Calculated properties

r2SCAN predicts that AgGaSO (Pc) (P1 order with 50% unlike pairs) has a formation energy of -0.96 eV/atom.

As measured, PbSe (Fm-3m) has an electron mass of 0.07 m_e (300 K). vdW-DF-C09 predicts that lead selenide (Cmcm, no. 63) (remark: doubtful) has an electron effective mass of 0.13 m_e.

PBEsol predicts that yttrium(III) selenide (R3̄, no. 148) has a hole mass (harmonic mean over directions) of 0.426 m_e.

PET-OMAD-S (machine-learned potential) predicts that Mg₂Cd₅S₅Se₂ (R3m, no. 160) has a formation energy of -0.76 eV/atom.

BEEF-vdW gives Ti₂ZnN MAX phase ((0001) plane strained biaxially by +2%, remaining dimensions unchanged) a density of states within about 0.2 eV of the Fermi level of 0.517 states/eV per atom, an energy relative to the unstrained cell of 10.72 meV/atom and a mean in-plane stress, positive in tension of 6.479 GPa.

vdW-DF-cx gives tin platinum sulfide (Sn₂PtS₆) (C2/m, no. 12) (remark: doubtful: it includes the strain energy of another functional's geometry) a formation energy of -0.53 eV/atom.

r2SCAN+rVV10 predicts that LiAg₄ intermetallic (Immm, no. 71) has a formation energy of -0.06 eV/atom.

SevenNet-0 (machine-learned potential) gives PbSnCdSe3 (Imm2) a lowest optical phonon at the zone centre (negative if imaginary) of -52.39 cm⁻¹.

r2SCAN gives rhodium aluminide (P2₁3, no. 198) a volume of 13.7 Å³/atom.

PBEsol gives tantalum tungsten nitride (Ta₂W₃N₅) (Amm2, no. 38) (under 10 GPa) a density of states within about 0.2 eV of the Fermi level of 0.365 states/eV per atom.

MACE-MPA-0 (machine-learned potential) gives scandium osmium germanide (ScOs₂Ge₂) (I4/mmm, no. 139) an elastic constant C44 of 21.20 GPa, a Poisson's ratio (Hill average) of 0.394, a longitudinal speed of sound in a polycrystal of 4.326 km/s, a transverse speed of sound in a polycrystal of 1.808 km/s and an elastic Debye temperature of 235.1 K.

PBEsol predicts that ZnLuAlSe4 (I-4) has a formation energy of -0.98 eV/atom.

LDA gives niobium hafnium oxide (Nb₃HfO₈) (Pmmm, no. 47) (+2% [100] uniaxial strain) a density of states within about 0.4 eV of the Fermi level of 0.518 states/eV per atom.

PBEsol gives barium lead hafnium oxide (BaPbHf₂O₆) (Pmm2, no. 25) an electron effective mass of 0.95 m_e.

PET-MAD-S 1.6 (machine-learned potential) predicts that In₄Al₃P₂As₅ (R3m, no. 160) has a shear modulus (Hill average) of 31.75 GPa, a Young's modulus (Hill average) of 81.69 GPa, an elastic constant C11 of 111.2 GPa, an elastic constant C12 of 42.98 GPa, an elastic constant C13 of 34.98 GPa and an elastic constant C33 of 125.6 GPa.

As measured, AgGaSe2 (chalcopyrite, I-42d) has a band gap of 1.8 eV (298 K). HSEsol predicts that silver gallium selenide (Cm, no. 8) has a calculated band gap of 0.00 eV.

r2SCAN+D3(BJ) predicts that Ga7AlSe5S3 (P3m1) (+2.25% biaxial strain in the (0001) plane) has a calculated band gap of 1.21 eV.

r2SCAN predicts that scandium indium sulfide (ScIn₃S₆) (R3̄, no. 148) ((101̄0)-plane biaxial strain: -0.5%) has a strain normal to the (10-10) plane of 0.487 %.

rev-vdW-DF2 gives Hf₃ZrSe₃Te₅ (P3m1, no. 156) (under 3 GPa) a density of states within about 0.4 eV of the Fermi level of 0.292 states/eV per atom.

PBEsol predicts that GdWO4 (Cmmm) has a density of states within about 0.2 eV of the Fermi level of 0.433 states/eV per atom, a spin polarisation near the Fermi level of -5.12 % and a largest spin moment on one atom of 6.755 μB.

r2SCAN+D3(BJ) gives C8H6N2S6 (P21/c) (at 1 GPa) a calculated smallest direct gap of 0.730 eV.

r2SCAN+D3(BJ)-ATM predicts that Ti₃B₂O (C2/m, no. 12) has a formation energy of -1.38 eV/atom.

SevenNet-l3i5 (machine-learned potential) gives molybdenum chromium carbide (Mo₂Cr₂C₃) (C2/m, no. 12) (-0.75% [010] uniaxial strain) a volume of 10.9 Å³/atom.

PBEsol predicts that Ti₃MoCo₄ intermetallic (R3̄m, no. 166) has a magnetic moment of 0.59 μB/atom.